First-principles data

crystal  symmetry  functional  remark  result
AcCsOSe  R3m  DFT (PBEsol)  -  formation energy from the elements -2.09 eV atom⁻¹
intermetallic Zr2Zn3Al  Pmm2  SevenNet-0 (machine-learned potential)  -  incompressibility 107 GPa
aluminum ruthenium boride (AlRu2B2)  P4/mbm  HSE03  without LO-TO splitting  highest-frequency Γ mode without LO–TO splitting 630 cm-1
ordered Mg0.5Cd0.25Zn0.25Se  P3m1  B1WC  -  computed minimum direct energy gap 2.243 eV